Computed values

ThSc₃As₄ in Pm3̄m / LDA (VWN) (remark: doubtful: it includes the strain energy of another functional's geometry) / mixing energy relative to ThAs and ScAs in the Fm3̄m structure 104.9 meV atom⁻¹